First-principles data

## Mo(NH)(CO)<sub>4</sub>_ads → Mo(NH)(CO)<sub>3</sub>_ads + CO_ads on Mo<sub>2</sub>N(001) (β phase, Mo/N surface termination)
rev-vdW-DF2 results
remark: an earlier saddle may be higher
Mo-O bond length in the transition state (breaking bond): 3.31 Å
absolute value of the transition-state imaginary frequency, frozen slab: 82 cm⁻¹
Q<sub>ads</sub>^TS (Bader, net): -3.20 e
ΔZPE‡ (forward): -0.05 eV